First-principles data

r²SCAN+rVV10 predicts that the band of the bend of CH bonded to two C and Ru (mixed with the C-C stretch of CH bonded to two C and Ru; the highest in wavenumber of 4 such; one mode per cell) at the reacting site after the step O-H* + Ru(EtCp)(dmpd) → O-Ru(EtCp)* + Hdmpd (dmpd = 2,4-dimethylpentadienyl) on hydroxylated m-HfO2(-111) with 2.3 terminal and 2.3 bridging OH groups per nm² (1.3 nm² cell) (remark: the product may have lower forms) has a contrib. of named motion to band of 33 %.
HISS predicts that a selenium dopant on an oxygen site (Se_O) in β-Ga2O3 (on the O site with 4 Ga neighbours at a mean 2.01 Å, net spin 0 μB at charge +6 and 1 μB at charge +5) (remark: it has rearranged away from the named sites; one charge is never the lowest (negative U); an unsure charge correction; this method missed its lab check) has a (5+/6+) thermodynamic transition level above the valence band edge of 1.97 eV and a (5+/6+) thermodynamic transition level below the conduction band edge of 3.42 eV.